First-principles data

| Crystal | Symmetry | Method | Enthalpy of formation [eV/atom] |
|---|---|---|---|
| SnSi4C5 | No. 156 | PBEsol | 0.0 |
| hafnium ditelluride | No. 164 | r²SCAN+rVV10 | -1.0 |